DFT results

PBEsol on r2SCAN geometries gives a lithium-for-tantalum substitution in TaN in P6̄m2, no. 187 (rich limits set by the pure elements or spontaneous vacancies, ignoring other compounds) (remark: not checked against measurements; a structure wasn't relaxed in its final electronic state) a solution energy (Ta-rich, Li from bulk Li) of 2.30 eV and a solution energy (N-rich, Li from bulk Li) of -0.36 eV.
HSE06 on r2SCAN geometries predicts that an interstitial Ni atom in low-density a-SiO₂ (charge +1, Fermi level at mid-gap, mean over cells' lowest sites) (remark: not checked against measurements; the glass is a bond-switching model) has a solution energy (against a free Ni atom) of -2.06 eV.
optB86b-vdW on r2SCAN geometries predicts that an iridium-for-titanium substitution in TiB₂ in P6/mmm, no. 191 (remark: not checked against measurements; may not be converged with the cell's size) has a solution energy (against bulk Ir and bulk Ti) of 5.11 eV.
RPBE on r2SCAN geometries predicts that a sodium-for-vanadium substitution in VN in P6̄m2, no. 187 (rich limits set by the pure elements or spontaneous vacancies, ignoring other compounds) (remark: not checked against measurements; a structure wasn't relaxed in its final electronic state) has a solution energy (V-rich, Na from bulk Na) of 5.14 eV and a solution energy (N-rich, Na from bulk Na) of 3.19 eV.
optB86b-vdW on r2SCAN geometries predicts that Nb on W's site in W2C in P-31m (rich limits set by the pure elements or spontaneous vacancies, ignoring other compounds) (remark: not checked against measurements) has a solution energy (W-rich, Nb from bulk Nb) of -1.03 eV and a solution energy (C-rich, Nb from bulk Nb) of -1.11 eV.
PBEsol on r2SCAN geometries gives a vanadium-for-gold substitution in Al₂Au in Fm3̄m, no. 225 (remark: not checked against measurements) a solution energy (against bulk V and bulk Au) of 3.63 eV.
optB86b-vdW on r2SCAN geometries gives a cadmium-for-aluminum substitution in Al₃Nb in I4/mmm, no. 139 (the lowest of the inequivalent sites, rich limits set by the pure elements or spontaneous vacancies, ignoring other compounds) (remark: not checked against measurements) a solution energy (Nb-rich, Cd from bulk Cd) of 0.55 eV and a solution energy (Al-rich, Cd from bulk Cd) of 1.11 eV.
RPBE on r2SCAN geometries predicts that a palladium-for-tungsten substitution in WC in P6̄m2, no. 187 (rich limits set by the pure elements or spontaneous vacancies, ignoring other compounds) (remark: not checked against measurements) has a solution energy (W-rich, Pd from bulk Pd) of 3.56 eV and a solution energy (C-rich, Pd from bulk Pd) of 3.15 eV.
optB86b-vdW on r2SCAN geometries gives Sn on Ti's site in TiSi in Pnma (remark: not checked against measurements) a solution energy (against bulk Sn and bulk Ti) of 4.65 eV.
PBEsol on r2SCAN geometries gives an iridium-for-carbon substitution in TaC in Fm3̄m, no. 225 (rich limits set by the pure elements or spontaneous vacancies, ignoring other compounds) (remark: not checked against measurements) a solution energy (Ta-rich, Ir from bulk Ir) of 4.61 eV and a solution energy (C-rich, Ir from bulk Ir) of 5.04 eV.
PBEsol on r2SCAN geometries predicts that Zn on Si's site in TiSi2 in Cmcm (the lowest of the inequivalent sites, rich limits set by the pure elements or spontaneous vacancies, ignoring other compounds) (remark: not checked against measurements) has a solution energy (Ti-rich, Zn from bulk Zn) of -0.76 eV and a solution energy (Si-rich, Zn from bulk Zn) of 0.25 eV.
PBEsol on r2SCAN geometries predicts that an antimony-for-zirconium substitution in ZrB₂ in P6/mmm, no. 191 (rich limits set by the pure elements or spontaneous vacancies, ignoring other compounds) (remark: not checked against measurements; may not be converged with the cell's size) has a solution energy (Zr-rich, Sb from bulk Sb) of 7.37 eV and a solution energy (B-rich, Sb from bulk Sb) of 4.12 eV.